crystal; symmetry; system; theory; remark; result
Zr2InN MAX phase; -; +0.8% biaxial strain in the (0001) plane; DFT-PBEsol; -; "density of states within about 0.2 eV of the Fermi energy 0.419 states/eV per atom; strain-induced change in total energy 1.453 meV/atom; direction-averaged in-plane stress σ_ip (positive for tension) 1.836 GPa"
CdSb2O6; #162; -; PBE0@PBE; -; theoretical smallest direct gap 4.340 eV
ZrTi2Nb6; C2/m; -; DFT-r2SCAN; -; incompressibility 144 GPa
GdY3Cu2O8; #38; +2% uniaxial strain along [010]; DFT-HSE06; doubtful; maximum local spin moment 6.841 Bohr magnetons